Simulation summary

We ran r2SCAN+rVV10 on a free-standing (011) film of 12 cation layers cut from antipolar orthorhombic (Pbca) HfO2 (indexed on a 10.0 × 5.2 × 5.0 Å cell, bare) (remark: not checked against measurements) and found that its spacing between cation layers 1 and 2 (counted from the surface, mean of both faces) is 1.615 Å, its spacing between cation layers 2 and 3 (counted from the surface, mean of both faces) is 1.882 Å, its spacing between cation layers 3 and 4 (counted from the surface, mean of both faces) is 1.812 Å, its spacing between cation layers 4 and 5 (counted from the surface, mean of both faces) is 1.815 Å, its spacing between cation layers 5 and 6 (counted from the surface, mean of both faces) is 1.807 Å and its spacing between cation layers 6 and 7 (counted from the surface, mean of both faces) is 1.816 Å.

When the reaction Mg-O + H2O → Mg-OH + H-O of one molecule with one Mg-O bond in amorphous CaMgSi2O6 (at one 2.01 Å bond picked as typical, with the attacked Mg bonded to 6 O, and the leaving O to 1 Si, 2 Mg and 1 Ca at angles of 100°, 110° and 126° to the bond) is calculated with r2SCAN+rVV10 (remark: barely checked against measurements; a learned potential made the glass; other bonds change too; probably about 0.2 eV too low, to judge by coupled cluster on molecules; the search is unsure in glasses with a metal; includes the molecule's move from another atom, where it may react more easily; the attacked bond doesn't fully break), the activation barrier (from the molecule's lowest state beside the bond) is 1.02 eV.

We ran r2SCAN with spin–orbit coupling on Al₃Hf₃C₅ in P6₃/mmc (r²SCAN geometry) and found that its ballistic conductance per area (across the (0001) plane) is 0.0324 ×10¹⁵ S/m², its ballistic conductance per area (across the (10-10) plane) is 0.288 ×10¹⁵ S/m², its ballistic conductance per area (across the (11-20) plane) is 0.288 ×10¹⁵ S/m² and its ballistic conductance per area (across the (10-11) plane) is 0.287 ×10¹⁵ S/m².

When an In atom (bonded to 5 O; to 6 O without the defect; 3.51 Å from the defect) at an O vacancy holding one H (charge +1; as H on metal; the missing O was bonded to 4 In; nearest metals In at 1.8 Å, In at 2.6 Å, In at 2.6 Å, In at 3.6 Å and In at 3.6 Å) in a-In₂O₃ is calculated with HSE06 on r2SCAN geometries (remark: such values missed their lab check, which had only other elements; a learned potential made the glass; includes a lasting rearrangement of the glass), the quadrupole coupling C_Q of ¹¹⁵In is 140 MHz.